DFT results

Within PET-MAD (a learned potential), the C hop via O-Si⁴⁺-O (Si(001)/SiO2 interface, model B, around site 1, ∠Si-O-Si 123°/150°, strain ε = -3.0%) is found to have a reaction energy of the hop of -0.496 eV and an activation energy for migration of 1.33 eV.
S migration along the Si⁰-Si²⁺-O path at the Si(001)/SiO2 interface under -1.5% strain (model B, entry 21, Si-Si bond length 2.35 Å, Si-O-Si bond angle 142°) was studied in HSE06 (VASP, on a learned potential's structure), where its reaction energy of the hop equals 2.85 eV and its activation energy for migration equals 3.91 eV.
the Si jump along O-Si⁴⁺-O around site 31 (Si-O-Si bond angles of 161° and 148°) in Si(001)/SiO2 interface model A strained by +0.7% was studied in HSE06, where its reaction energy of the hop equals -0.893 eV and its activation energy for migration equals 0.919 eV.
Within PET-MAD (a learned potential), H hopping along Si⁰-Si¹⁺-CH2(for O) at a Si(110)/SiO2 interface, model H (entry 22: Si-Si 2.38 Å, Si-O-Si 132°) at +3.0% strain is found to have a reaction energy of the hop of 0.525 eV and an activation energy for migration of 1.35 eV.
an atom of nitrogen migrating across linkage 21 (Si²⁺-O-Si⁴⁺, bond angle of 150 degrees) in model B of the interface between Si(001) and SiO2 was studied in PET-MAD (a learned potential), where its reaction energy of the hop equals -0.140 eV and its activation energy for migration equals 0.145 eV.
Within PET-MAD (a learned potential), oxygen migration along O–Si⁴⁺–O in amorphous SiO2 under +3.0% strain (model G, site 62, Si–O–Si angles of 130° and 134°) is found to have a reaction energy of the hop of -0.678 eV and an activation energy for migration of 1.15 eV.
the boron diffusion step at the Si(001)/SiO2 boundary following Si²⁺–Si³⁺–O (entry 6 in structural model B, with Si–Si = 2.32 Å and Si–O–Si = 137°) was studied in PET-MAD (a learned potential), where its reaction energy of the hop equals -0.590 eV and its activation energy for migration equals 0.721 eV.
O hopping along Si⁰-Si²⁺-CH2(for O) at a Si(110)/SiO2 interface, model H (entry 20: Si-Si 2.40 Å, Si-O-Si 129°) at +3.0% strain was studied in PET-MAD (a learned potential), where its reaction energy of the hop equals 2.62 eV and its activation energy for migration equals 4.18 eV.
Ge transfer between bridging O atoms on the same Si⁴⁺ (Si–O–Si angles 137° and 138°) around site 79 in a-SiO2 model A was studied in HSE06 (VASP, on a learned potential's structure), where its reaction energy of the hop equals -0.0236 eV and its activation energy for migration equals 1.27 eV.
Within HSE06 (CP2K, on relaxed structures), the interfacial Li hop in Si(001)/SiO2 (model B, O-Si⁴⁺-O route around site 30, ∠Si-O-Si 153°/157°, q = +1) is found to have a reaction energy of the hop of -0.152 eV and an activation energy for migration of 0.255 eV.